Simulation summary

[r2SCAN+rVV10] ordered La2AsSe0.75S0.25 (No. 166): calculated Eg = 0.00 eV
[r2SCAN] Ni20Zn3B6 (No. 225) (remark: metallic, and in good metals electrons carry most of the heat): B/G = 2.57, longitudinal wave velocity = 6.45 km s⁻¹, transverse speed of sound = 3.26 km s⁻¹, average sound velocity = 3.66 km s⁻¹, Debye temperature (ΘD) = 511 K, amorphous limit of the lattice thermal conductivity = 1.6 W/m·K
[r2SCAN] thulium(III) hydride (No. 165): real part of the dielectric function at 633 nm = 8.7, imaginary part of the dielectric function at 633 nm = 0.16
[r2SCAN] La2MgSn (No. 123): DOS at the Fermi level = 0.64 per eV per atom
[r2SCAN+U+rVV10] HgMnCl4 (No. 166): average manganese spin moment with its induced spin polarisation included = 5 μB
[r2SCAN] Rb3AuH6 (No. 139): average Bader volume per Rb atom = 30.6 Å^3, average Bader volume per Au atom = 31.8 Å^3, average Bader volume per H atom = 13.2 Å^3
[r2SCAN] ZrFe3Co3Ga6 (No. 2): Drude plasma energy ħΩ_p = 2.05 eV, Fermi velocity vF (rms) = 2.00 ×10⁵ m/s, product of electrical resistivity ρ and carrier mean free path λ = 26.2 ×10⁻¹⁶ Ω m², plasma frequency along the direction where it is lowest = 1.82 eV, maximum plasma frequency = 2.18 eV, resistivity × MFP along the best axis = 22.7 ×10⁻¹⁶ Ω m²
[r2SCAN] CuPdSnS4 (No. 74): orbital-resolved DOS at EF for Cu 3d (eV⁻¹ per Cu atom) = 0.11, orbital-resolved DOS at EF for Pd 4d (eV⁻¹ per Pd atom) = 0.58, orbital-resolved DOS at EF for Sn 5s (eV⁻¹ per Sn atom) = 0.012, orbital-resolved DOS at EF for Sn 5p (eV⁻¹ per Sn atom) = 0.028, orbital-resolved DOS at EF for S 3p (eV⁻¹ per S atom) = 0.24